With optB88-vdW//rev-vdW-DF2, we obtain for atomic Si adsorbed on Si-terminated NbSi2(10-12) (remark: the same calculation in rev-vdW-DF2 missed its lab check) a formation energy w.r.t. SiH4(g) + H2(g) of -0.25 eV.

Calculations on CHCC* on Co/Si-terminated CoSi(100) with rev-vdW-DF2 (remark: this method missed its lab check) yield a formation energy w.r.t. CH4(g) + H2(g) of 4.67 eV.

Calculations on nitrogen substituting for oxygen in amorphous indium gallium zinc oxide (In:Ga:Zn = 2:1:2) (E_F at CBM, vs. ½N2 and ½O2, original O-site coordination: 1 Ga (1.90 Å) + 3 Zn (2.05, 2.05, 2.05 Å)) with HSE06 (remark: a learned potential made the glass; not checked against measurements, and a related check on crystals missed; one site in one model) yield an E_f (q = +1) of 4.13 eV and an E_f (q = -1) of 3.95 eV.

Calculations on SiCl2N(CH3)2 adsorbed on Si-terminated C49-TiSi2(021) (axes a < c < b) with rev-vdW-DF2 (remark: this method missed its lab check) yield a ΔE_f (references: CH4(g), NH3(g), SiH4(g), HCl(g), H2(g)) of -1.35 eV.

Calculations on MoO2(CH3)Br adsorbed on the Mo(321) surface with rev-vdW-DF2 (remark: this method missed its lab check; some starts fell apart, so it may be short-lived) yield a formation energy relative to Mo(s), HBr(g), CH4(g), H2O(g) and H2(g) of -4.78 eV.

With rev-vdW-DF2, we obtain for RuO adsorbed on the Ru(10-11) surface (remark: this method missed its lab check) an energy of formation from Ru(s), H2O(g) and H2(g) of 0.38 eV.

Calculations on ruthenium vacancy defect in the amorphous phase of Ru50Ta50 (sample mean, one value per site) with PBEsol on r²SCAN geometries (remark: not checked against measurements; a learned potential made the glass; only 2 sites gave a value; sites were chosen for an easy hop of the host's atom) yield a vacancy formation energy with μ_Ru = E_bulk(Ru) of 2.25 eV.

Calculations on SiF(CH3)2 adsorbed on the Pt(111) surface with r²SCAN+rVV10//rev-vdW-DF2 (remark: the same calculation in rev-vdW-DF2 missed its lab check) yield a formation energy ΔE_f with respect to gaseous CH4, SiH4, HF and H2 of -2.67 eV.

With optB88-vdW//rev-vdW-DF2, we obtain for CHCHCHCC* on Ni/Si-terminated NiSi(111) (remark: the same calculation in rev-vdW-DF2 missed its lab check) a formation energy w.r.t. CH4(g) + H2(g) of 6.00 eV.

Calculations on interstitial O in amorphous In-Ga-O with an In/Ga atomic ratio of 1/2 (relative to (1/2)O2 with E_F at the CB minimum, site whose relaxed q = 0 state is a peroxy group, bonds in Å: first O to Ga 1.95 and In 2.36, second O to Ga 1.91 and In 2.17) with r2SCAN (remark: a learned potential made the glass; not checked against measurements, and a related check on crystals missed; a single hole may be bound too weakly; one site in one model; includes a lasting rearrangement of the glass) yield an E_f (q = -1) of -0.13 eV.

With HSE06, we obtain for an O vacancy holding two H in amorphous In-Ga-Zn oxide (In:Ga:Zn = 1:4:1) (mean over sites, Fermi level at the conduction band minimum, against ½O2 and ½H2) (remark: a learned potential made the glass; not checked against measurements) an E_f (q = +2) of 3.66 eV and an E_f (q = 0) of 4.02 eV.

With RPBE//rev-vdW-DF2, we obtain for SiF3 adsorbed on the W(110) surface (remark: the same calculation in rev-vdW-DF2 missed its lab check) an E_f [HF(g)/SiH4(g)/H2(g) reference] of -4.04 eV.